Simulation summary

Q: What does r2SCAN+rVV10 give for the etch step (*Si)GeH3 + HF(g) + H2O(g) → *SiH + GeH3F(g) + H2O(g) (HF breaking the last Ge-Si back bond, with H2O as the proton's relay) on (111) surface of silicon with every outermost atom terminated by a single hydrogen atom (1.15 nm² cell) (remark: the saddle covers only part of the step; so low a frequency is only rough)?
A: The TS imaginary frequency (lower bound) is 80 cm^-1.

Q: What does r2SCAN+rVV10 give for the reaction O-H* + SiH(NMe2)3 → O-Si(NMe2)3* + H2 (SiH(NMe2)3 = tris(dimethylamino)silane) on OH-terminated amorphous SiO2 (4.1 OH nm⁻²) (1.45 nm² cell) (remark: one patch of a glass that a learned potential made; the slab has a lower form)?
A: The lower limit of the transition-state imaginary frequency is 54 cm^-1.